r²SCAN+SOC predicts that Nb2VFe [P4/mmm] has a magnetic anisotropy constant of 0.088 MJ/m³ and a magnetic anisotropy energy of 0.033 meV per magnetic atom.
r2SCAN gives Y5Au2Bi [I4/mcm] an electrons outside the atoms per formula unit of 0.24.
r2SCAN gives Ir-193 Mossbauer data on BaIrSi2 [R-3m] a quadrupole splitting (Ir) of 3.85 mm/s, a field gradient Vzz (Ir) of 25.0 ×10²¹ V/m² and a field gradient's asymmetry (Ir) of 0.00.
HSE06 gives interstitial Ag in amorphous HfSiO4 (remark: this method failed its lab check; a learned potential made the glass) a standard deviation over sites of the transition level above valence band (+1/0) of 0.35 eV, a standard deviation over sites of the transition level above valence band (0/-1) of 0.56 eV and a standard deviation over sites of the transition level above valence band (+1/-1) of 0.45 eV.
r²SCAN with HSE06 band edges gives a La dopant on a Ba site in Ba2CaF6 [Immm] (growth conditions giving the lowest defect formation energy) (remark: further charges may be stable) a formation energy with Fermi level in mid gap of -2.76 eV.
r2SCAN predicts that Ir-193 Mossbauer data on SrIrZnSn [R3m] has a quadrupole splitting (Ir) of 4.09 mm/s, a field gradient Vzz (Ir) of 26.5 ×10²¹ V/m² and a field gradient's asymmetry (Ir) of 0.00.
r²SCAN with HSE06 band edges gives a missing Ti atom in Y4Ti3GeO14 [R-3m] (growth conditions giving the lowest defect formation energy) a formation energy with Fermi level at valence band top (charge +4) of 1.04 eV.
r2SCAN gives La3Pt2AgIn3 [P-62m] a field gradient Vzz (Pt) of 42.8 ×10²¹ V/m² and a field gradient's asymmetry (Pt) of 0.00.
r²SCAN with HSE06 band edges gives Sb on Sn's site in Ca2Al2Sn2O9 [Pbcn] (in the growth that favours it most) a formation energy with Fermi level in mid gap of -0.58 eV.
r2SCAN predicts that a neutral missing Nb atom in CrNb4S8 [P6_3/mmc] (Nb-rich growth, Wyckoff site 2b at x = 0, y = 0, z = 0.25) has a unrelaxed formation energy of 5.81 eV.
r²SCAN with HSE06 band edges gives a Nb dopant on a Zr site in Zr3SiO8 [I-42m] (4d (0, 0.5, 0.25), growth limit minimizing the defect's ΔHf) a formation energy with Fermi level in mid gap of -0.76 eV.
r2SCAN predicts that Sc3Au2Sn [Cmmm] has a field gradient Vzz (Au) of -4.05 ×10²¹ V/m², a field gradient's asymmetry (Au) of 0.63, a quadrupole coupling size (Au) of 53.5 MHz and a highest NQR line (Au) of 28.5 MHz.